RPBE//rev-vdW-DF2 run on reaction Ti(N(CH3)2)2(C2H5)Cl* + H* → Ti(N(CH3)2)2Cl* + C2H6* on Al-terminated Al3Ti(110) finished: activation energy relative to the separately adsorbed reactants = 0.34 eV
HISS run on V_O in a-In-Ga-O (In:Ga = 1:1), 180-atom sample no. 3 (remark: a learned potential made the glass; not checked against measurements; corrected for the glass's own relaxation) finished: depth of the thermodynamic transition level ε(+2/0) below the CBM, using the most stable site for each charge = -0.07 eV
RPBE//r2SCAN+rVV10 run on bare anatase TiO2(101), reaction Hf(NMe2)4 → Hf(NMe2)3* + NMe2* (dissociative adsorption), 1.16 nm² cell (remark: not checked against measurements) finished: E_ads before reaction (negative = bound) = 0.49 eV, energy of the product relative to the separated reactants = 0.63 eV, E(product, best site found) − E(separated reactants) = 0.50 eV
PBEsol on r2SCAN+rVV10 geometries run on orthorhombic (Pca2_1) Hf0.5Zr0.5O2(001) ferroelectric capacitor with Mo(110) electrodes at zero bias, 8 cation planes thick, ordered alloy, bcc Mo strained to fit the film, abrupt single-domain model, polarization counted from cubic fluorite, polarized from bottom to top, with one O vacancy between cation planes 4 and 5 from the bottom, on a site that is threefold in the bulk, one per 79 Å², neutral cell (remark: not checked against measurements) finished: uncorrected vacancy formation energy referenced to O2 at 0 K = 6.29 eV